First-principles data

r2SCAN gives orthorhombic Zr5Pd (Cmmm) a Re(ε) at 633 nm of -8.5 and an ε″(633 nm) of 20.

r2SCAN predicts that Y2Zn (I4/mmm) has a Re(ε) at 633 nm of -1.4 and an ε″(633 nm) of 14.

r2SCAN gives tetragonal CaAu8Ga4 (I4/mmm) a Re(ε) at 633 nm of -17 and an ε″(633 nm) of 17.

r2SCAN gives orthorhombic HfZrRh (Cmcm) a Re(ε) at 633 nm of 3.3 and an ε″(633 nm) of 27.

r2SCAN+rVV10 gives orthorhombic Ga5P3Te3 (Pmm2) a Re(ε) at 633 nm of 15 and an ε″(633 nm) of 2.1.

r2SCAN predicts that tetragonal Pd3CuZn2 (P4/mmm) has a Re(ε) at 633 nm of -7.1 and an ε″(633 nm) of 15.

r2SCAN gives Zr5Ru6Sn (Immm) a Re(ε) at 633 nm of 13 and an ε″(633 nm) of 22.

r2SCAN gives Ta6PtSn (Pm-3) a Re(ε) at 633 nm of -2.8 and an ε″(633 nm) of 38.

r2SCAN predicts that MgPd4Ga3 (R3) has a Re(ε) at 633 nm of -2.1 and an ε″(633 nm) of 19.

r2SCAN predicts that hexagonal Zr5Sn3N (P6_3/mcm) has a Re(ε) at 633 nm of 5.6 and an ε″(633 nm) of 18.

r2SCAN gives hexagonal SrLaNi4Si2 (P-6m2) a Re(ε) at 633 nm of -1.6 and an ε″(633 nm) of 12.

r2SCAN gives orthorhombic Ni4PtCu (Cmmm) a Re(ε) at 633 nm of -16 and an ε″(633 nm) of 20.

r2SCAN+rVV10 gives monoclinic Ta2NiSe6 (C2/m) a Re(ε) at 633 nm of 12 and an ε″(633 nm) of 9.1.

r2SCAN+rVV10 gives tetragonal Y4Te7 (P-42m) a Re(ε) at 633 nm of 8.6 and an ε″(633 nm) of 2.8.

r2SCAN gives CaNiP2 (I-4m2) a Re(ε) at 633 nm of -1.8 and an ε″(633 nm) of 6.9.

r2SCAN predicts that hexagonal ScWB4 (P6/mmm) has a Re(ε) at 633 nm of -1.3 and an ε″(633 nm) of 21.